crystal; space group; case; measured; functional; remark; result
Ti2CaO4; Cmcm; -; -; r2SCAN+rVV10; -; "a-axis plasma frequency 2.74 eV; unscreened plasma frequency along b 1.00 eV; Drude plasma frequency for E ∥ c 1.97 eV; intraband plasma frequency maximised over crystal directions 2.74 eV"
rhombohedral C60 polymer (carbon); -; -; -; HSE06, without spin-orbit coupling; -; calculated bandgap of the photodiode absorber 1.32 eV
Ca2LaAuF8; I4/mmm; -; -; r2SCAN; -; formation energy -3.62 eV atom⁻¹
WGd2O6; P212121; -; -; derived from displacements and Berry phases for the dielectric response (r2SCAN+U); -; wavenumber of the lowest infrared-active vibration 89 1/cm
MoAlGe; P3212; -; -; phonons alone in r2SCAN, at 300 K; -; "r2SCAN electron mean free path at 300 K, including any spin-orbit correction 3.3 nm; phonon contribution to the electrical resistivity at 300 K 65.53 μΩ-cm"
Ir2NdB2; Fddd; -; -; r2SCAN; 4f moments left out; magnetic moment per atom 0.00 Bohr magnetons per atom
hafnium germanate; I41/amd; -; -; HSE06; -; calculated direct band gap 6.26 eV
Ga4HgAs4Se; Cm; -; -; G0W0 with spin-orbit coupling; -; calculated bandgap energy 0.86 eV
Mg6SeS5; C2/m; -; -; r2SCAN; -; B0 77 GPa
Pd5Ta(010) slab; Cmmm; -; -; r2SCAN; -; surface energy 1.38 J m⁻²
hexagonal Y2O2S; P-3m1; -; -; r2SCAN; -; formation energy -3.52 eV atom⁻¹
Nb3ScO9; P21/m; -; -; Boltzmann equation in r2SCAN; -; "relative coherence contribution to the lattice thermal conductivity at 300 K (BTE, r2SCAN) 11.61 %; lattice thermal conductivity anisotropy κ_max/κ_min at 300 K (r2SCAN) 1.33; κ_lat along the lowest-conductivity axis (T = 300 K, r²SCAN) 3.30 W m⁻¹ K⁻¹; mean fractional phonon linewidth ⟨Γ/ω⟩ at T = 300 K from r²SCAN 2.2 %; average κL at 300 K (BTE, r2SCAN) 3.81 W m⁻¹ K⁻¹"
Rh7Nd3Sb4; C2/m; -; -; r2SCAN; -; "crystal density 9.84 g/cc; decomposition energy (negative if stable) 6 meV per atom; total density of states (TDOS) at EF 0.65 per eV per atom"
SrAs2S4; P1; -; -; r2SCAN+rVV10; -; "crystal density 3.41 g/cc; decomposition energy (negative if stable) 63 meV per atom; E_coh 3.70 eV atom⁻¹"
AlHg2AgTe4; I-42m; -; -; r2SCAN, on the structure from HSEsol, of the electrons alone, at long wavelengths; -; "n_r2SCAN 3.212; r2SCAN birefringence 0.001"
ZrY2O5; Pnma; -; -; r2SCAN+rVV10; -; magnetic moment per atom 0.00 Bohr magnetons per atom
Cr4GaSe8; F-43m; -; -; time-dependent LDA; -; main EELS peak energy (TDDFT) 19.2 eV
Pd3S4; Fd-3m; -; -; linear response in r2SCAN; -; λe-ph 0.21
rock-salt ZrN; Fm-3m; -; -; G0W0@r2SCAN; -; "band narrowing at EF from r2SCAN to G0W0 -1 %; width of the occupied bands in r²SCAN-based single-shot GW 8.00 eV; quasiparticle residue ZF at the Fermi surface in G₀W₀ starting from r2SCAN 0.745"
Zr2Zn3O7; Cmc21; -; -; the Bethe-Salpeter equation (on r2SCAN's bands); -; "BSE-calculated electron–hole binding energy of the lowest-lying spin-singlet exciton 0.215 eV; singlet–triplet energy gap ΔEST 14.9 meV; energy difference ΔE between the first non-dark singlet state and the lowest singlet state 0.000 meV; first bright exciton energy above S1 205 meV"
Mg2Si; Fm-3m; temperature: 300; thermal conductivity = 8 W/(m K) (300 K, lattice part, approximate); Boltzmann equation in PBEsol; -; "average lattice thermal conductivity at 300 K from the Boltzmann transport equation (PBEsol) 10.60 W m⁻¹ K⁻¹; lattice thermal conductivity along the least conductive direction at 300 K (BTE, PBEsol) 10.60 W m⁻¹ K⁻¹; PBEsol-BTE phonon thermal conductivity anisotropy factor (maximum/minimum) at T = 300 K 1.00; PBEsol-BTE average phonon linewidth normalized by frequency at 300 K 1.71 %; coherence fraction κC/κL at 300 K (PBEsol, BTE) 1.28 %"
Al7Mg6; R-3m; -; -; r2SCAN; -; cell volume per atom 19.0 A^3/atom
V3PaO6; R3; -; -; derived from displacements and Berry phases for the dielectric response (r2SCAN); -; average frequency ω_avg of the polar lattice vibrations 266 1/cm
HgCuAgGeSe4; I-4; -; -; r2SCAN+rVV10; -; "shear modulus of elasticity 16 GPa; Young's modulus of elasticity 45 GPa"